When HfAg (P4/nmm) is calculated with GAM, the ΔEf is 0.03 eV atom⁻¹.

We ran r2SCAN+rVV10+SOC on Hf6CN5 (Cmmm, orthorhombic) (remark: doubtful: it includes the strain energy of another functional's geometry) and found that its ΔEf is -1.87 eV atom⁻¹.